Task: estimate the r²SCAN result for a neutral Zr-on-Pd antisite in Zr2PdS4 [I41/amd] (28-atom cell, from the pure elements).
Answer: defect formation energy -0.92 eV

Task: estimate the SCAN+rVV10 result for monoclinic Pb2HgS3 [#12] (remark: doubtful).
Answer: mh* (harmonic average over directions) 0.424 m_e

Q: What does PBEsol+DMFT give for neutral Vac_V in tetragonal YMnVSi2 [#119] (supercell size: 25 atoms)?
A: The largest lasting magnetic moment of any d shell in the paramagnetic regime is 2.272 Bohr magnetons and the largest instantaneous d-shell moment m_inst is 2.851 Bohr magnetons.

Q: What does MN15 give for irarsite (IrAsS) [#198]?
A: The calculated band gap Eg is 4.18 eV.

Q: What does r²SCAN give for orthorhombic Ti5Sb [#65]?
A: The ΔEf is -0.27 eV atom⁻¹.

Task: estimate the r²SCAN+rVV10 result for the (100) face of monoclinic Co3Ni2O8 [#12] (8.9 Å slab).
Answer: net magnetization 0.39 μB/atom

Q: What does LDA give for the (010) face of monoclinic PbSnSSe [#8] (10.6 Å slab)?
A: The EA is 4.11 eV.

Task: estimate the PBEsol result for neutral V_O in tetragonal Ba2TiRuO6 [#139] (30-atom cell, chemical potentials of the pure elements).
Answer: defect formation energy 4.11 eV

Q: What does r²SCAN+D3(BJ)-ATM give for the (010) face of orthorhombic tin(II) oxide [#19] (10.9 Å slab)?
A: The calculated direct band gap is 1.489 eV.
In the lab, bulk SnO (P4/nmm) shows a smallest direct gap of 2.5 eV.

Q: What does HSE06 give for tetragonal BaPd2Ag4 [#139] (remark: doubtful: it includes the strain energy of another functional's geometry)?
A: The ΔEf is -0.24 eV atom⁻¹.

Q: What does PBEsol give for Co_V in scheelite-type yttrium vanadate (1/4 substitution)?
A: The total magnetic moment per cell is 4 Bohr magnetons and the max. atomic spin moment ms is 2.216 Bohr magnetons.

Q: What does PBEsol give for a neutral Nb vacancy (next to 4 S and 2 Se) in NbMoS2Se2 [Imm2] (24-atom cell, from the pure elements) (remark: doubtful: it includes the strain energy of another functional's geometry)?
A: The defect formation energy is 5.24 eV.

Task: estimate the PBEsol result for the (100) face of tetragonal HoPd2Si2 [#139] (4.1 Å slab).
Answer: calculated band gap Eg 0.00 eV

Q: What does PBEsol give for the (100) face of orthorhombic In2Al3P3As2 [#44] (8.1 Å slab)?
A: The surface energy is 0.76 J/m^2.

Task: estimate the r²SCAN+SOC result for the (010) face of orthorhombic WRu6Al5 [#65] (6.3 Å slab).
Answer: mean density of states in a window of roughly ±0.2 eV centred on EF 0.626 states/eV per atom

Task: estimate the r²SCAN result for Zr_Hf (site 3 of 3) in tetragonal Hf5TiC6 [#123] (1/20 substitution).
Answer: mean density of states in a window of roughly ±0.4 eV centred on EF 0.130 states/eV per atom